DFT results

LaPt₂B₂C [I4/mmm], (100) slab, 9.6 Å film
functional: DFT-PBEsol
work function: 4.28 eV

1T-TiTe₂ [P3̄m1], tellurium-site bismuth (Bi_Te), 1 in 18
functional: rev-vdW-DF2
density of states within about 0.4 eV of the Fermi level: 0.553 states/eV per atom